Computed values

crystal  space group  case  functional  remark  result
B19 MoRh  Pmma  (100) surface  the study of adsorption in HSE06 (starting from r2SCAN's structures)  -  adsorption energy E_ads of CO calculated with the HSE06 hybrid functional -1.90 eV
monoclinic LiNiBO3  C2/c  -  r2SCAN+U  -  crystallographic density D_x 3.69 g/cm^3; decomposition energy (negative if stable) 57 meV atom⁻¹
cubic Ge7Si  P-43m  -  DFT (r2SCAN)  -  average volume per atom 22.4 Å³ per atom
triclinic Li7NbO6  P1  -  r2SCAN+rVV10  -  formation enthalpy -2.38 eV per atom
tetragonal Ta3Mo4  I4/mmm  -  DFT (r2SCAN)  -  Wulff shape elongation 1; equilibrium morphology flatness 1; surface energy weighted by Wulff facet area fractions 3.08 J m-2; energy of formation for a particle 5 nanometres in size 0.199 eV per atom; sphericity of the equilibrium crystal shape 0.96
orthorhombic Hf3Ni2Si3  Cmcm  -  DFT (LDA)  -  formation enthalpy -0.95 eV per atom
Zr6CN5  C2/m  -  DFT (r2SCAN)  -  formation enthalpy -1.81 eV per atom
tetragonal Ba4Bi2O  I4mm  Sc_Ba  a hydrogen-like model (on r2SCAN+rVV10's band mass)  a hydrogen-like estimate  donor level below the CBM (HSE06) 0.01 eV; min(E_T − E_V, E_C − E_T) for the deepest defect level in HSE06 0.01 eV